DFT results

| Crystal | Case | Theory | Remark | Result |
|---|---|---|---|---|
| amorphous SiO₂ with a surface F coverage of 4.1 nm⁻² | etch step (*O)SiF3 + CH3F(g) → *OCH3 + SiF4(g) (CH3F breaking the last Si-O back bond; once the site has reacted with 1 HF), at the Si that starts bonded to F at 1.56, F at 1.57, F at 1.57 and O at 1.61 Å, whose 1.61 Å bond breaks, 1.45 nm² cell | HSE06-D3(BJ)//r2SCAN+rVV10 | r2SCAN+rVV10 missed its lab check on barriers; one patch of a glass that a learned potential made; one site of one small amorphous model; the surface is metastable, as it has a lower form | activation energy from the adsorbed state 2.47 eV; ETS (relative to separated reactants) 2.35 eV; backward activation energy Ea,b (adsorbed products as reference) 2.73 eV; overall energy barrier (largest increase from any state to a subsequent one, including desorption) 2.47 eV |
| Si(111) with one H bonded to every outermost Si atom | etch step (*Si)3SiF + H2O(g) → (*Si)2SiF(OH) + *SiH (H2O breaking the Si-Si back bond), 1.15 nm² cell | ωB97M-V//r2SCAN+rVV10 with a CCSD(T) cluster correction | r2SCAN+rVV10 missed its lab check on barriers | activation energy from the adsorbed state 1.93 eV; ETS relative to the separated reactants 1.73 eV; Ea,rev 1.92 eV |